First-principles data

transition-state theory on optB88-vdW//r2SCAN+rVV10 gives the reaction [C2H6N]* + Ru(EtCp)(dmpd) → dmpd* + [C2H6N]Ru(EtCp) (Ru(EtCp)(dmpd) = (2,4-dimethylpentadienyl)(ethylcyclopentadienyl)ruthenium) at a full inhibitor layer of bis(dimethylamino)dimethylsilane (bound by SiMe2(NMe2)2 → SiC4H12N* + C2H6N*; 1.1 per nm²) on clean TiN (100) facet (1.78 nm² cell, gas at 10 Pa) (remark: not checked against measurements; a higher saddle may lie on the way; a structure isn't fully relaxed; an upper limit; assumes that the by-product leaves freely; from a constrained structure, not a true saddle; its electronic state is in doubt; the final products' energy is unknown; the true top may be higher; with estimated vibrations) a common logarithm of the net per-site reaction rate in s⁻¹ at 150 °C, competition from other reactions ignored of -37.0, a common logarithm of the net per-site reaction rate in s⁻¹ at 250 °C, competition from other reactions ignored of -30.2 and a common logarithm of the net per-site reaction rate in s⁻¹ at 350 °C, competition from other reactions ignored of -25.6.